Q: What does rev-vdW-DF2 give for *PH3 → *PH2 + *H over Rh(211) (remark: the saddle is mainly another motion than the bond's breaking)?
A: The breaking P-H bond distance at the TS is 1.47 Å, the ν_imag of the transition state (magnitude, slab frozen) is 260 cm⁻¹, the q_Bader(ads) at the TS is 0.18 e and the ZPE correction to E_a,fwd is -0.05 eV.